Simulation summary

Compound & Space group & System & Theory & Density of states within about 0.4 eV of the Fermi energy [states/eV per atom] & Energy difference ΔE with respect to the unstrained lattice [meV per atom] & Average in-plane stress (tensile positive) [GPa] \\
\hline
Hf₂SSeTe₂ & Cm & -2% biaxial strain in the (100) plane & PBE+D3(BJ) & 0.240 & 7.135 & -2.183 \\
Pb₃HfNb₂O₉ & Cmmm & -3% biaxial strain in the (001) plane & WC & 0.299 & 33.35 & -14.14 \\